TlLuSb2O8 [Imm2] by r2SCAN+rVV10 => ρ 8.12 g/cm³, crystal binding energy relative to isolated atoms 4.85 eV per atom
Ca6La2NiC [P-3m1] by r2SCAN => crystal binding energy relative to isolated atoms 3.34 eV per atom
Ba3Hf2O7 [I4/mmm] by HSE06+D3 => formation energy per atom -2.97 eV per atom
Al₅CrTi₂ [#139] by PBE => formation energy per atom -0.30 eV per atom